| Compound | Space group | Case | Method | Remark | EA [eV] |
|---|---|---|---|---|---|
| HfSnGe2O8 (010) | Cmmm, No. 65 | 9.9-Å-thick slab | PBEsol | - | 5.68 |
| Li2SeI6 | R-3 | sheet, 3 layers | HISS+SOC | - | 4.53 |
| Ba4P2O (110) | Cmce, No. 64 | 16.2-Å-thick slab | PBEsol | - | 1.51 |
| KNaGe2As2 | - | (11-20) slab, t ≈ 8 Å, outermost Na atoms replaced with Li | r²SCAN | doubtful: the cells may differ in a second way, such as a distortion that only some of them made, so their differences needn't come from the stated change | 2.18 |
| ZrSnS3Se | Pmn2_1, No. 31 | ultrathin sheet, 1-layer-thick film | r²SCAN+D3(BJ)-ATM | doubtful | 6.18 |
| Hf2S3Se | Pm | sheet, 3 layers | optB88-vdW | doubtful | 5.28 |
| WO2Cl2 (tungsten dichloride dioxide) | Cc, No. 9 | ultrathin sheet, thickness of 2 layers | MGGAC | - | 6.03 |
| CrTe2I | C2/m, No. 12 | ultrathin sheet, thickness of 2 layers | r²SCAN+rVV10 | - | 4.55 |